According to PBEsol, Al2 Cu1 Ru1 (space group P4/mmm) has a crystal density of 6.953 g/cm³, an average nearest-neighbour interatomic distance of 2.561 Å, a lattice parameter a of 3.040 Å, a unit-cell edge length c of 5.648 Å and an average nearest-neighbor distance at the 8-coordinate Ru site of 2.550 Å.

At the PBEsol level, Ba2Mg4SbAs3 (space group Cm) shows a crystal density of 4.306 g/cm³, an average nearest-neighbour interatomic distance of 2.834 Å, a lattice parameter a of 17.40 Å, a b-axis lattice constant of 4.538 Å, a unit-cell edge length c of 7.863 Å and a conventional unit cell angle β of 116.8 °.

According to r2SCAN, As1 Na1 Zn1 (space group F-43m) has a crystal density of 4.436 g/cm³, an average nearest-neighbour interatomic distance of 2.708 Å, a lattice parameter a of 6.253 Å and an average nearest-neighbor distance at the 4-coordinate Na site of 2.708 Å. As measured, As1 Na1 Zn1 (F-43m) has a = 5.912 Å (cubic fluorite-like).

At the PBEsol level, CdHgSeTe (space group P3m1) shows a crystal density of 6.837 g/cm³, an average nearest-neighbour interatomic distance of 2.690 Å, a lattice parameter a of 4.466 Å, a unit-cell edge length c of 7.305 Å and an average nearest-neighbor distance at the 4-coordinate Hg site of 2.732 Å.

According to PBEsol, TaAl (space group P-3m1) has a crystal density of 10.20 g/cm³, an average nearest-neighbour interatomic distance of 2.812 Å, a lattice parameter a of 2.898 Å, a unit-cell edge length c of 9.309 Å and an average nearest-neighbor distance at the 12-coordinate Ta site of 2.910 Å.

According to PBEsol, fcc silver ((001) plane strained biaxially by +0.75%) (remark: doubtful: the k-mesh, or the interpolation on it, may be too coarse) has a crystal density of 10.76 g/cm³, an average nearest-neighbour interatomic distance of 2.856 Å, a minimum first-shell distance around Ag of 2.856 Å and a lattice strain Δd/d_0 of the (001) planes of -1.401 %. Measurements on unstrained Ag (cubic close-packed, Fm-3m) find a density of 10.5 g/cm³.

At the PBEsol level, zincblende aluminum phosphide (space group F-43m) ((001) plane strained biaxially by +1.2%) shows a crystal density of 2.329 g/cm³, an average nearest-neighbour interatomic distance of 2.377 Å, a minimum first-shell distance around P of 2.377 Å, a longest P–neighbour distance in the first coordination sphere of 2.377 Å and a lattice strain Δd/d_0 of the (001) planes of -1.256 %. In the lab, unstrained AlP (cubic, F-43m) shows a density of 2.4 g/cm³ (300 K).

At the PBEsol level, 3C-SiC (space group F-43m) (+1.2% uniaxial strain along [110]) shows a crystal density of 3.178 g/cm³, an average nearest-neighbour interatomic distance of 1.891 Å, a minimum first-shell distance around Si of 1.891 Å, a longest Si–neighbour distance in the first coordination sphere of 1.899 Å and a mean transverse normal strain of -0.194 %. As measured, unstrained SiC (β, zincblende, F-43m) has a density of 3.217 g/cm³ (x-ray).